Simulation summary

ReF6 + AlH3 → ReHF5 + AlH2F (gas-phase ligand exchange); ωB97X-D3(BJ); bond length r(Re–F) (reactant 1, reacting bond) 1.82 Å; Re-F Mayer BO (reacting bond, reactant 1) 1.07; atomic charge of Re in the first reactant from Hirshfeld population analysis 0.92 e; d(Al–H) of the reacting bond in the second reactant 1.59 Å; Mayer bond order of the reacting Al-H bond in the second reactant 0.95; net atomic charge of Al in the second reactant from Hirshfeld analysis 0.49 e
ligand-transfer intermediate in the gas-phase reaction ReF6 + AlI3 → ReF5I + AlFI2, doublet, with both the old and the new bonds; ωB97X-D3(BJ); r_Re–F (bond cleaved in the reaction) 2.22 Å; Mayer bond order (MBO) of the Re–F bond cleaved during the reaction 0.32; r_Al–I (bond cleaved in the reaction) 2.63 Å; Mayer bond order (MBO) of the Al–I bond cleaved during the reaction 0.61; d(Re–I) for the bond formed by the reaction 2.75 Å; Re-I Mayer bond order (bond formed by the reaction) 0.83